First-principles data

| Formula | Space group | Case | Theory | Result |
|---|---|---|---|---|
| Ti3PbSr2O9 | P4/mmm | at a pressure of 4 GPa | PBE | volume 12.1 Å³ per atom |
| ordered Si0.5Ge2.5N4 | Pm | - | r2SCAN+D3(BJ)-ATM | calculated smallest direct gap 3.129 eV |